First-principles data

r2SCAN meta-GGA run on Ga₃AlMn₄La₂C₂ (I4mm, #107) (remark: doubtful: the reference from which the result counts may be unsound) finished: energy of mixing from LaMn2Al2C and LaMn2Ga2C in the P4/mmm structure = -9.842 meV/atom